Simulation summary

Calculations on the aqueous cleavage of the Mo-O bond of MoO2(OH)-OMoO2OH (a cluster model of MoO3) by two HF (3 further explicit waters, etchant at 1 mol/L, its parts already together, a path on which the metal first binds the new group) with ωB97M-V/SMD//B3LYP-D4 (remark: this method missed its lab check; includes the metal's uptake of water; the metal may hold too few waters; forms with a further bridge, which can be much lower, were left out) yield an E<sub>el</sub>(reactant complex) − E<sub>el</sub>(separated reactants) of -75.4 kJ mol⁻¹, an electronic energy of transition state 1 (molybdenum–fluorine bond formation) referenced to the infinitely separated reactants of -59.8 kJ mol⁻¹, an electronic energy of the first intermediate (bond intact, new non-water ligand on the metal) relative to the separated reactants of -96.8 kJ mol⁻¹ and an electronic energy change from the separated reactants to transition state 3 (Mo-O bond dissociation) of -82.9 kJ mol⁻¹.
With DD-r2SCAN, we obtain for germanium replacing aluminum in α-alumina (R-3c, #167) (total magnetic moment 0 μB for q = +1 and 1 μB for q = 0) (remark: one charge is never the lowest (negative U); such values missed their lab check) a full width at half maximum of the emission band at 0 K for hole capture at charge 0 of 0.91 eV.
Calculations on the removal of one surface atom as SiBr4(g) on reconstructed clean β-Si<sub>3</sub>N<sub>4</sub>(0001) surface after replacement of 1.3 N atoms per nm² with 3 Br each (surface area of 1.50 nm² per cell) with r2SCAN+rVV10 (remark: not checked against measurements; a rebuilt layer, which a real surface needn't reach; an upper bound) yield an energy of removal at the most favourable site found, using surface ligands where any are needed of 9.87 eV.
Calculations on single Ca atom on S-deficient freestanding monolayer 1T-SnS<sub>2</sub>, with a closest pair of S atoms removed from the top and bottom surfaces (adatom binding site, substrate supercell of 46 atoms) with r2SCAN+rVV10 yield an ε<sub>HOMO</sub> relative to E<sub>vac</sub> on the atom's side of -4.91 eV and a lowest unoccupied level relative to vacuum on the atom side of -3.92 eV.